Q: What does r2SCAN+SOC give for V3Mo2 in R-3m, rhombohedral?
A: The formation energy per atom is -0.1 eV per atom.

Task: estimate the DFT-PBEsol result for the NbCrSi (10-10) surface in P-62m, hexagonal (17.1 Å thick film).
Answer: mean NN distance 2.453 Å, film thickness (nucleus to nucleus) 15.62 Å and minimum distance between any two atoms 2.317 Å

Task: estimate the HISS result for YInSe2 in R3m, rhombohedral.
Answer: calculated minimum direct energy gap 2.614 eV and orientationally averaged effective hole mass (harmonic average) 0.239 m_0

Q: What does HISS give for Sc substituting for Nb in NbMo7 in R-3m (1 in 4)?
A: The density of states N(E) averaged over approximately E_F ± 0.4 eV is 0.373 states/eV per atom.

Task: estimate the DFT-r2SCAN result for ordered MoSe0.5Te1.5 in C2/m, monoclinic.
Answer: calculated minimum direct energy gap 1.100 eV

Task: estimate the DFT (LDA) result for CsRbHg3Sn2S8 in P1, triclinic (remark: doubtful).
Answer: orientationally averaged effective hole mass (harmonic average) 1.319 m_0

Task: estimate the HISS result for MgPd2Ga in P4/mmm.
Answer: density of states N(E) averaged over approximately E_F ± 0.4 eV 0.278 states/eV per atom

Task: estimate the vdW-DF-cx result for a (100) slab of W2RuNi (~8 Å thick ({110} of the parent tetragonal lattice), outermost Ni replaced by Ir).
Answer: density of states N(E) averaged over approximately E_F ± 0.2 eV 1.016 states/eV per atom